| Formula | Space group | Method | avg. Bader vol. (Sc) [Å³] | avg. Bader vol. (Sn) [Å³] | avg. Bader vol. (Po) [Å³] |
|---|---|---|---|---|---|
| Sc2SnPo4 | C2/m | r2SCAN+rVV10 | 12.7 | 27.2 | 46.2 |